First-principles data

Al₃Sc in Pm-3m, No. 221, L1_2 structure, under hydrostatic tension; DFT (PBEsol); mean stress σ_m in hydrostatic tension at 0.8% mean normal strain: 2.07 GPa; mean stress σ_m in hydrostatic tension at 2% mean normal strain: 4.82 GPa; mean stress σ_m in hydrostatic tension at 4% mean normal strain: 8.45 GPa; mean stress σ_m in hydrostatic tension at 6% mean normal strain: 11.1 GPa; mean stress σ_m in hydrostatic tension at 8% mean normal strain: 12.9 GPa; mean stress σ_m in hydrostatic tension at 10% mean normal strain: 14.1 GPa